First-principles data

compound  theory  modulus of rigidity (G) [GPa]  Young's modulus E [GPa]
Chevrel-phase Mo3Se4  r2SCAN+rVV10  21  54